DFT results

Hf5N8Sc3 (space group #166)
functional: r2SCAN meta-GGA
mean atoms-in-molecules (AIM) basin volume for Sc: 8.9 Å3
mean atoms-in-molecules (AIM) basin volume for Hf: 11.0 Å3
mean atoms-in-molecules (AIM) basin volume for N: 12.8 Å3

In2PdZr (space group #63)
functional: r2SCAN meta-GGA
orbital-resolved DOS at EF for Zr 4d (eV⁻¹ per Zr atom): 1.47
orbital-resolved DOS at EF for Pd 4d (eV⁻¹ per Pd atom): 0.31
orbital-resolved DOS at EF for In 5s (eV⁻¹ per In atom): 0.052
orbital-resolved DOS at EF for In 5p (eV⁻¹ per In atom): 0.22

Y5Pt2Au2 (space group Cmce)
functional: r2SCAN meta-GGA
closest Pt–Pt contact distance: 2.78 Å
nearest-neighbour bond length d(Y–Pt): 2.94 Å
nearest-neighbour bond length d(Y–Au): 2.98 Å

Mo3V3W (space group #11)
functional: r2SCAN meta-GGA
unscreened intraband plasma energy: 5.82 eV
minimum Drude plasma frequency over polarization directions: 5.53 eV
first (lowest) plasmon energy: 11.07 eV
−ε1/ε2 at 633 nm: 0.10
solar-weighted absorptance of an optically thick sample: 34 %
visible light transmittance of a 10 nm film: 15 %

Cl8H2LiPu (space group #2)
functional: r²SCAN+rVV10
mean atoms-in-molecules (AIM) basin volume for Li: 3.6 Å3
mean atoms-in-molecules (AIM) basin volume for Pu: 16.5 Å3
mean atoms-in-molecules (AIM) basin volume for H: 4.1 Å3
mean atoms-in-molecules (AIM) basin volume for Cl: 31.1 Å3

calcium hydrogen difluoride (space group #70)
functional: r2SCAN meta-GGA
Bader partial charge averaged over Ca sites: 1.72 e
Bader partial charge averaged over H sites: 0.74 e
Bader partial charge averaged over F sites: -0.80 e

Ba3Sr3PuO8 (space group R-3m)
functional: r2SCAN meta-GGA
local magnetic moment on Pu: 3.57 μ_B

ordered W0.25Mo0.75Te0.5Se0.5S (space group #156)
functional: r²SCAN+rVV10
n(W 5d) per atom summed over filled states: 4.9
DOS-weighted average of E − EF over occupied W 5d states: -4.41 eV
n(Mo 4d) per atom summed over filled states: 5.3
DOS-weighted average of E − EF over occupied Mo 4d states: -3.43 eV
n(Te 5s) per atom summed over filled states: 1.8
DOS-weighted average of E − EF over occupied Te 5s states: -11.63 eV